When ordered SnSe0.75Te0.25 (R-3m) (under biaxial strain of +1.5% in the (0001) plane, other dimensions fixed) is calculated with PET-OMat-S (machine-learned potential) (remark: without LO-TO splitting), the highest optical phonon frequency at Γ is 149 1/cm.